First-principles data

* WRh3 in P6_3/mmc, #194: r²SCAN+SOC density of electronic states g(E) within roughly 0.4 eV on either side of the Fermi level 0.689 states/eV per atom
* RuCu4Al5 in Cm: DFT (PBEsol) density of electronic states g(E) within roughly 0.4 eV on either side of the Fermi level 0.326 states/eV per atom
* Ta3In in P4/mmm: DFT-LDA density of electronic states g(E) within roughly 0.4 eV on either side of the Fermi level 0.596 states/eV per atom
* Ti4P3 in I-43d, #220, selenium at the phosphorus position (Se_P), 1 out of 12: mBEEF density of electronic states g(E) within roughly 0.4 eV on either side of the Fermi level 0.689 states/eV per atom
* Pt4SSe5Te2 in P3m1, Cl substituting for Se (site 1 of 5), 1 in 15: hybrid DFT (HSE06) density of electronic states g(E) within roughly 0.4 eV on either side of the Fermi level 0.240 states/eV per atom
* Ir3Rh in P4/mmm, #123, copper at the iridium position (Cu_Ir) (next to 12 Ir), 1 out of 24: hybrid DFT (HSE06) density of electronic states g(E) within roughly 0.4 eV on either side of the Fermi level 0.744 states/eV per atom
* MnV2Co6Ge3 in Immm, #71: r²SCAN+rVV10 density of electronic states g(E) within roughly 0.4 eV on either side of the Fermi level 0.357 states/eV per atom, degree of spin polarisation around EF 95.45 %, maximum spin magnetic moment on a single atom 3.604 μ_B
* RuCo2Ni3Al6 in I4mm, #107, neutral vacancy on the aluminum sublattice (V_Al) (site 3 of 3), 24-atom supercell: DFT (r2SCAN) density of electronic states g(E) within roughly 0.4 eV on either side of the Fermi level 0.375 states/eV per atom, degree of spin polarisation around EF 14.58 %, total magnetic moment per cell 3.557 μ_B, maximum spin magnetic moment on a single atom 1.023 μ_B